Compound & Space group & Case & Theory & Remark & Result \\
\hline
Li$_{2}$MoO$_{6}$Zr & No. 146 & - & PBE+rVV10L & - & reciprocal of the direction-averaged inverse hole effective mass 2.030 m_e \\
V$_{2}$N (divanadium nitride) & No. 164 & on the lattice of Ta2N & DFT (PBE) & - & average nearest-neighbor distance 2.079 Å; average V-site bond length (3 nearest neighbors) 2.079 Å \\
BiCl$_{12}$Cs$_{4}$Ta & No. 166 & - & WC & doubtful & electron band mass 4.19 m_e \\
ZrSSe & P3m1 & - & GFN1-xTB (tight binding) & doubtful: it relaxed to a cell whose proportions differ from the given one's by over 8%; without LO-TO splitting & highest phonon wavenumber at q = 0 (without LO–TO splitting) 248 cm^-1 \\
PbGe2SnTe5 & P3m1 & - & vdW-DF & - & average volume per atom 35 Å3/atom \\
AgCrSSe & No. 160 & - & mBJ & - & net spin moment 0.8 μ_B/atom \\
AsLi$_{2}$O$_{6}$Ta & No. 146 & - & DFT-LDA & - & theoretical electronic band gap 2.5 eV \\
NiTe (nickel monotelluride) & No. 194 & on the lattice of TiTe & DFT (PBE) & - & theoretical electronic band gap 0.0 eV \\